Ti3Ru (No. 63), nickel replacing ruthenium, 1 of 8 replaced
functional: r²SCAN
substitutional energy: 1.0 eV

In6Ga (C2/m), Mg substituting for In (next to 2 Ga and 10 In), 1 in 24
functional: HSE
substitutional energy: -0.2 eV